Simulation summary

In$_{4}$Ca$_{5}$Li$_{6}$Cl$_{20}$ in P$\bar{3}$ was studied in at 0 K, the Pockels tensor, where its max. clamped EO coefficient r$_{ij}$ equals 0.00 pm/V, its maximum clamped electro-optic figure of merit n³r/ε (ε along the field) equals 0.00 pm/V and its largest product of refractive index cubed and clamped Pockels coefficient equals 0.00 pm/V.